Within r2SCAN, tetragonal ScPt8 (space group I4/mmm) is found to have a net magnetization of 0.00 μ_B/atom. elpasolite Cs2NaCeF6 was studied in r²SCAN+U (remark: the magnetic order is undecided), where its net magnetization equals 0.10 μ_B/atom. cubic Co15Ga16Sn (space group Fm-3m) was studied in r2SCAN (remark: the magnetic order is undecided), where its net magnetization equals 0.04 μ_B/atom. Within r²SCAN+rVV10, Tl7MoP8O16F16 (space group C2/m) is found to have a net magnetization of 0.00 μ_B/atom.